Mg$_3$Nb$_2$O$_8$ (Cmce) / DFT-r2SCAN / rms displacement along one axis at 298 K (Mg) 0.076 Å / rms displacement along one axis at 298 K (Nb) 0.064 Å / rms displacement along one axis at 298 K (O) 0.083 Å
Cu$_2$BeSnSe$_4$ (I$\bar{4}$) / DFT-r2SCAN / rms displacement along one axis at 298 K (Cu) 0.126 Å / rms displacement along one axis at 298 K (Be) 0.107 Å / rms displacement along one axis at 298 K (Sn) 0.094 Å / rms displacement along one axis at 298 K (Se) 0.095 Å
alpha-Na$_2$S$_2$ / DFT-r2SCAN / rms displacement along one axis at 298 K (Na) 0.140 Å / rms displacement along one axis at 298 K (S) 0.129 Å
aragonite-type EuCO$_3$ / DFT-r2SCAN / rms displacement along one axis at 298 K (Eu) 0.090 Å / rms displacement along one axis at 298 K (C) 0.088 Å / rms displacement along one axis at 298 K (O) 0.108 Å